Computed values

Q: What does r2SCAN+rVV10 give for the band of the O-H stretch of OH bonded to Si (one mode per cell) at the reacting site before the step O-Ru(C5H5)(CO)2* + H2O → O-Ru(OH)(CO)2* + CpH (earlier: RuCpEt(CO)2 binds at O-H and loses Et as C2H6) on α-cristobalite SiO2(101) with 4.9 single silanols per nm² (1.6 nm² cell)?
A: The d$_{avg}$ of the bonds involved in the stretching mode is 0.963 Å and the Cartesian IFC between the bonded atoms in the bond direction is 49.4 eV/Å².